Computed values

Compound; System; Theory; Remark; Electric quadrupole coupling constant C_Q of the O-17 nucleus [MHz]; Asymmetry parameter η of the electric field gradient tensor
InGaZnO4 (amorphous); "O atom (bonded to 2 In and 1 Ga; 3.85 Å from the defect) at an O vacancy (charge 0; the missing O was bonded to 2 In, 1 Ga and 1 Zn; nearest metals In at 1.8 Å, Zn at 1.9 Å, Ga at 2.2 Å, In at 2.7 Å and Zn at 3.2 Å)"; r2SCAN; "such values missed their lab check; a learned potential made the glass"; 5.46; 0.46